DFT results

- BaSr₂Bi₂ (space group P3̄m1): GLLB-SC hole eff. mass (directional harmonic avg.) 0.405 m0
- Sr₂BN₂H (space group R3̄m): DFT-r2SCAN (remark: doubtful) hole eff. mass (directional harmonic avg.) 4.626 m0
- SrMgZn2HF7 (space group Amm2): DFT-PBEsol hole eff. mass (directional harmonic avg.) 1.598 m0, highest Γ-point phonon frequency of the simulation cell 1240 cm^-1
- Li4HF3 (space group Pm-3m): DFT (LDA) hole eff. mass (directional harmonic avg.) 1.899 m0, GH 61.80 GPa, E_Hill 146.3 GPa, single-crystal elastic constant C11 151.3 GPa, single-crystal elastic constant C12 39.98 GPa